First-principles data

The (101) surface of NbIr (space group P4/mmm) (6.9 Å film) was studied in r²SCAN+SOC, where its theoretical energy band gap equals 0.00 eV. In the lab, bulk NbIr (phase not stated) shows a band gap of 0 eV (a metal, no gap).

Within PBEsol, BaCaMg4Bi4 (space group Cmmm) is found to have a theoretical energy band gap of 0.00 eV.

Ti6C3S2 (space group C2/m) was studied in HSE06, where its theoretical energy band gap equals 0.00 eV.

A (100)-oriented film of BaAg3In (~8 Å thick, outermost Ag replaced by Au) was studied in HSE06, where its theoretical energy band gap equals 0.00 eV.